Calculations on Br6 C1 Cs7 N1 (space group #146) with r2SCANh yield a formation energy per atom of -1.72 eV per atom. Calculations on Au2 Ge1 Mo1 O6 (space group #5) with DFT (r2SCAN) yield a formation energy per atom of -1.26 eV per atom.